gaseous Rh(PF3)3, name: tris(trifluorophosphine)rhodium | ωB97X-D3(BJ) | distance from the Rh centre to the nearest ligand P atom: 2.170 Å | maximum centre-to-ligand Rh–P distance: 2.215 Å | smallest angle between two Rh–P bonds at the same Rh atom: 98 ° | largest ∠P–Rh–P: 136 °